Calculated properties

| compound | space group | case | functional | remark | ¹⁴N isotropic hyperfine coupling constant [MHz] | ¹⁴N anisotropic hyperfine constant b (A∥ = a + 2b) [MHz] |
|---|---|---|---|---|---|---|
| wurtzite AlN | P6₃mc, No. 186 | Ca_{Al}-V_{N} pair, charge +1, spin 1/2, about Cs symmetry, nucleus: N with 4 Al at 1.85 to 1.93 Å, 1.85 Å from the atom with the most spin, mean of 2 alike | r2SCAN on HSE06 geometries | in a test radical the isotropic part was over 25% off the all-electron value | 5.73 | 1.12 |